Calculated properties

- freestanding (001)-oriented HfO2 thin film 6 cation layers thick, cut from the ferroelectric orthorhombic Pca2_1 phase, polar c axis, 1×2 supercell, 1 F⁻ adsorbed on the positive surface and as many O replaced by F on the negative surface per 52 Å² cell: r²SCAN on r²SCAN+rVV10 geometries (remark: not checked against measurements; includes the effect of the field from its faces' net charge; rough, as the bare film leaves this phase) surface charge-pair formation energy E_f with respect to the clean film (per pair, HF in, H2O out, favorable if negative) -0.199 eV
- dissociation of SiH2N(C(CH3)(NCH3))(CH3)* into SiHN(C(CH3)(NCH3))(CH3)* and H* on Co/Si-terminated CoSi2(110): harmonic transition-state theory on RPBE//rev-vdW-DF2 log10(k_1/s⁻¹), forward step, T = 200 °C 12.2, log10(k_1/s⁻¹), forward step, T = 300 °C 12.4, log10(k_1/s⁻¹), forward step, T = 400 °C 12.5, base-10 logarithm of the per-site reverse rate constant in s⁻¹ at 300 °C and unit coverages 12.5
- a-Al2O3 (7.2 OH/nm²), F atom (in a molecule with no bond to the surface; bonded to C; one of 8 alike) of intact adsorbed octafluorocyclobutane, adsorbed at a surface density of 0.90 × 10¹⁴ per cm²: r²SCAN+rVV10 (remark: one small patch, and a learned potential made the glass; the surface is metastable, as it has a lower form; a bond of the surface opens) bond distance R(F–C) 1.34 Å, z − z(top heavy atom of the adsorbate-free surface) -0.8 Å
- the reaction Al(C2H5)2(dmap)* → Al(C2H5)(dmap)* + C2H5* on Al-terminated Ni2Al3(10-11), dmap: 1-dimethylamino-2-propoxide: r²SCAN+rVV10//rev-vdW-DF2 (remark: the same calculation in rev-vdW-DF2 missed its lab check; no saddle was found on the path) barrier along the proposed path, relative to the adsorbed reactant 0.40 eV, apparent activation energy along the proposed path, relative to the reactant in the gas phase -1.66 eV
- OH⁻(aq) with N(CH3)4⁺(aq) cleaving the Si-Si bond of SiF2-Si on an edge of a ten-atom silicon cluster capped with H modelling a (100) surface, associative route in 1 M pre-associated etchant with 3 extra explicit solvent waters: ωB97M-V/SMD//B3LYP-D4 (remark: this method missed its lab check; rough, as its top isn't a saddle) Gibbs free energy barrier at 25 °C (largest rise from the reactants or any preceding minimum) 33.9 kJ mol⁻¹, log10 of the pseudo-first-order Eyring rate constant per bond in s⁻¹ at 25 °C and 1 mol/L preassociated etchant 6.9
- Si on Hf's site near the interface of orthorhombic Hf0.5Zr0.5O2(100) on amorphous SiO2, 6.3 Å into the orthorhombic Hf0.5Zr0.5O2 from interface 1, at a site bonded to 7 O: DFT-HSE06 (remark: one site in one model; this method missed its lab check) effective U for charge state 0 4.11 eV, effective U for charge state -1 -0.21 eV
- rutile germanium oxide, Ge-site Tc, ground-state structure at each charge state q: DFT-r2SCAN (remark: not checked against measurements) (+1/0) level relative to the valence band maximum 0.76 eV, pressure derivative of the (+1/0) level position above the valence-band maximum 7 meV/GPa, pressure derivative of the (+1/0) level depth below the conduction-band minimum 44 meV/GPa
- the aqueous cleavage of the Ge-O bond of Ge(OH)3-OGe(OH)3 (a cluster model of GeO2) by oxalic acid, 3 further explicit waters, etchant at 1 mol/L, associative path: LC-ωPBE-D3(BJ)/SMD//B3LYP-D4 (remark: this method missed its lab check) Gibbs free energy barrier at 25 °C (largest rise from the reactants or any preceding minimum) 59.7 kJ mol⁻¹, common logarithm of the transition-state theory (TST) rate per bond per second in 1 molar etchant at 25 °C 2.3
- hydroxylated monoclinic ZrO2(-111), with 4.5 bridging OH per nm², surface Zr atom (bonded to 6 O, and to Cl of the adsorbate; 1.5 Å below the adsorbate-free surface's top heavy atom; one of 2 alike) beside reacted PCl3 (split into ClP (on O) and 2 × Cl (on Zr)), coverage 0.75 per nm²: PBEsol ΔSCF on r²SCAN+rVV10 geometries (remark: its lab check passed, but had no case like this; other products may be lower; less sure for a transition metal in a compound) Zr 3d5/2 binding energy shift relative to the substrate peak 0.16 eV
- β-gallia, Be–C complex (Be_Ga–C_O), ground-state structure at each charge state q: DFT-HSE06 (remark: not checked against measurements) algebraically smallest eigenvalue of P_ij, the elastic dipole tensor, in the +1 charge state with E_F at the valence-band edge (positive if the crystal expands) 0.2 eV, intermediate principal value of the elastic dipole tensor (positive = expansive) for charge state +1, Fermi level at the VBM 4.3 eV, maximum eigenvalue of the elastic dipole tensor P_ij for q = +1 and E_F = E_VBM (positive = expansive) 9.8 eV
- α-cristobalite SiO2(101) with 4.9 NH2 per nm², band of the N-C stretch of CH2 bonded to C and N (mixed with the N-C stretch of CH3 bonded to N; 2 modes per cell) at the reacting site after the step N-H* + Hf(NEtMe)4 → N-Hf(NEtMe)3* + HNEtMe, 1.6 nm² cell: rev-vdW-DF2 (remark: one of several forms of this termination; the product may have lower forms) average bond length for the stretching mode 1.458 Å
- orthorhombic-phase Hf0.5Zr0.5O2 with TiN(111) top and bottom electrodes, O atom (bonded to 1 Zr at 2.02 Å and 3 Ti at 2.07 to 2.12 Å; 2.9 Å from the defect's centre; 1.1 Å outside the electrode's outer plane that the polarization points towards) at Cl on O's site (1.6 Å into the orthorhombic Hf0.5Zr0.5O2 from the electrode's outer plane that the polarization points towards) in a stack: PBEsol ΔSCF on r²SCAN geometries (remark: atoms' shifts narrowly missed their lab check; one small model of the interface; includes a wider rearrangement of the stack; atoms move off their sites; the stack's own moments are left out; the oxide's binding energies are probably too high) O 1s core-electron binding energy (CEBE) from the Fermi level, with one-line calibration to experiment 531.36 eV
- bixbyite indium sesquioxide, F in an interstitial position, μ_tot(q = 0) = 1 μB, μ_tot(q = -1) = 0 μB: DFT-r2SCAN (remark: one vibration describes it poorly; such values missed their lab check) effective phonon energy ħΩ in charge state 0, along the 0/-1 configuration coordinate 17 meV, S_HR in charge state -1, from the geometry of charge state 0 53, effective phonon energy ħΩ in charge state -1, along the 0/-1 configuration coordinate 26 meV
- zinc blende Zn0.67Mg0.33O with Ti on 4.17% of the cation sites and compensating vacancies on 4.17% of the cation sites, stress-free, one quasi-random Zn28Mg16Ti2O48 cell: r²SCAN+rVV10 (remark: the same calculation in HSE06 missed its lab check) computed energy gap (counting any defect levels) 1.70 eV
- non-crystalline In–Ga–Zn oxide with [In]:[Ga]:[Zn] = 4:1:1, Ga atom (bonded to 4 O at 1.82 to 1.89 Å) (the higher in coupling of 2 such), quenched structure 7, no defects: DFT-r2SCAN (remark: such values missed their lab check; a learned potential made the glass) C_Q(⁷¹Ga) 13.2 MHz, electric field gradient asymmetry parameter 0.44
- ZrB2 (zirconium boride) [P6/mmm, #191], B-site In, rich limits from the elemental reference phases or the onset of spontaneous vacancy formation, neglecting secondary compound phases: DFT-r2SCAN (remark: not checked against measurements; may not be converged with the cell's size) solution energy of In under Zr-rich conditions, relative to bulk In 5.02 eV, solution energy of In under B-rich conditions, relative to bulk In 6.62 eV
- SiC (carborundum) [F-43m, #216], Si-site Fe impurity at the Lomer edge dislocation with C core, Burgers vector 1/2⟨110⟩, line along ⟨110⟩, glide plane (001), core structure: 5/7 ring, one defect per 12.3 Å of line: DFT-r2SCAN (remark: the crystal between the cell's cores is strongly sheared) distance between iron and its closest atom in the bulk, charge -1 2.00 Å, Löwdin charge of Fe in the bulk, charge state -1 1.36 e, Hirshfeld moment on the Fe atom in the bulk crystal (q = -1) 3.64 μ_B
- GaAs (gallium monoarsenide), Ir in an interstitial position, charge +2, spin 1/2, about Cs symmetry, nucleus: As with 1 Ir at 2.44 Å and 3 Ga at 2.48 Å, 2.44 Å from the atom with the most spin: DFT-HSE06 arsenic-75 quadrupolar coupling constant C_Q 17.4 MHz, asymmetry parameter η 0.84, N↑ − N↓ in the atom's Voronoi cell 0.133 electrons, site-projected net spin of s character (PAW sphere) 0.006 electrons, p-projected spin magnetization within the atom's PAW sphere 0.060 electrons
- NbSi2 (niobium disilicide) [P6222, #180], unsupported 1.62-nm-thick nanosheet with (10-10) faces, made, [0001] transport at 300 K, 23-atomic-layer slab with two Si-terminated surfaces, each cleaved 0.66 Å above the underlying Si layer: DFT-r2SCAN (remark: not checked against measurements) ballistic electrical conductance per unit transverse length 5.73 G₀/nm, ballistic conductance per unit cross-sectional area 0.275 ×10¹⁵ S/m², ballistic conductance per area normalized to the bulk value 0.812, CRTA conductivity divided by the bulk value at identical τ 0.305
- In-Ga-O in the amorphous phase (In:Ga at. ratio 1:1), O atom (of those within 4 Å) whose 1s level changes most at an O vacancy (charge 0): LAK ΔSCF on r²SCAN geometries (remark: not checked against measurements; a learned potential made the glass; some sites may ionize in a larger cell; some sites aren't minima in HSE06; some sites include a lasting rearrangement of the glass) mean core-level binding-energy shift ΔE_B of O 1s (3 sites bonded to 2 In and 2 Ga, zero at the O average of the defect-free film) 0.07 eV, mean O 1s core-level binding-energy shift over the 3 sites bonded to 3 In (relative to the O mean in the defect-free film) -0.53 eV, mean core-level binding-energy shift ΔE_B of O 1s (3 sites bonded to 3 In and 1 Ga, zero at the O average of the defect-free film) -0.07 eV, mean core-level binding-energy shift ΔE_B of O 1s (5 sites bonded to 1 In and 2 Ga, zero at the O average of the defect-free film) -0.20 eV
- aqueous conversion of [AsO(C6H4O2)]⁻ (trigonal pyramidal, singlet, ligand bound by 2 phenolic O) to [As(C6H4O2)(OH)2]⁻ (seesaw, singlet, ligand bound by 2 phenolic O), balanced by liquid water; ligand, in any protonation state: catecholate: r²SCAN-D4/SMD//B3LYP-D4 with no outer waters (remark: not checked against measurements) standard Gibbs free energy change at 25 °C 11.0 kJ mol⁻¹
- Ga-Zn-O in the amorphous phase (Ga:Zn at. ratio 1:2), Zn atom (bonded to 4 O at 1.94 to 2.05 Å), quenched structure 6, no defects: DFT-r2SCAN (remark: such values missed their lab check; a learned potential made the glass) ⁶⁷Zn C_Q 20.0 MHz, electric field gradient asymmetry parameter 0.50
- InP (indium monophosphide), In-site Cu, μ_tot(q = 0) = 2 μB, μ_tot(q = -1) = 1 μB: DFT-r2SCAN (remark: such energies were too low in their lab check) classical (Franck-Condon) emission energy for radiative electron capture at charge 0 0.73 eV, vertical electron photoionization energy of the defect in charge state -1 0.87 eV, vertical emission energy for radiative capture of a hole by the defect in charge state -1 0.16 eV, vertical photoionization energy for hole emission from charge state 0 0.30 eV
- Ga-Zn-O in the amorphous phase (Ga:Zn at. ratio 5:1), O atom (bonded to 2 Ga and 1 Zn; 2.60 Å from the defect) at an O vacancy (charge +2; the missing O was bonded to 2 Ga and 1 Zn; nearest metals Zn at 2.1 Å, Ga at 2.4 Å, Ga at 2.6 Å, Ga at 2.9 Å and Ga at 3.2 Å): LAK on r²SCAN geometries (remark: such values missed their lab check; a learned potential made the glass) ¹⁷O C_Q 4.61 MHz